| Compound | Case | Functional | Remark | Result |
|---|---|---|---|---|
| gaseous Rh(cod)⁻ | singlet, anion of: (1,5-cyclooctadiene)rhodium | ωB97X-D3(BJ) | a ground state's spin is unsure | Hirshfeld atomic charge of Rh 0.01 e; Hirshfeld charge on the 1,5-cyclooctadiene ligand -1.01 e |
| gaseous Rh(NH2) | name: amidorhodium | ωB97X-D3(BJ) | - | Hirshfeld atomic charge of Rh 0.20 e; Hirshfeld fragment charge of the amide (NH2) ligand -0.20 e; Hirshfeld ρs(Rh) 1.72; sum of Hirshfeld atomic spin populations over the amido ligand 0.28 |
| gaseous Rh(CO)(NH3) | name: ammine(carbonyl)rhodium | ωB97X-D3(BJ) | - | Hirshfeld atomic charge of Rh -0.04 e; Hirshfeld (stockholder) charge of bound CO -0.18 e; Hirshfeld charge of the ammine ligand 0.21 e; Hirshfeld ρs(Rh) 1.03; spin population (Hirshfeld) of coordinated CO -0.04; Hirshfeld spin population on the NH3 ligand 0.00 |
| gaseous Rh(NH2)(chd)⁻ | doublet, anion of: amido(1,3-cyclohexadiene)rhodium | ωB97X-D3(BJ) | - | Hirshfeld atomic charge of Rh 0.13 e; Hirshfeld fragment charge of the amide (NH2) ligand -0.42 e; Hirshfeld charge on the 1,3-cyclohexadiene ligand -0.71 e; Hirshfeld ρs(Rh) 0.78; sum of Hirshfeld atomic spin populations over the amido ligand 0.05; Hirshfeld spin population on the 1,3-cyclohexadiene ligand 0.16 |